DFT results

With r2SCAN, we obtain for cubic NSc a density of 4.30 g/cm^3, an energy above the lowest-energy combination of other phases of -280 meV/atom and an energy of cohesion of 6.59 eV atom⁻¹. Experimentally, it has a density of 4.21 g/cm³ (B1) and a cohesive energy of 6.7 eV per atom (rock-salt).